DFT results

Compound & Symmetry & Functional & Remark & Energy of mixing ΔE$_{mix}$ (reference states: GeSi$_{5}$N$_{8}$ and GeSn$_{5}$N$_{8}$, both in space group Pm) [meV/atom] \\
\hline
GeSnSi4N8 & Pm & r2SCAN & doubtful: it includes the strain energy of another functional's geometry & 68.81 \\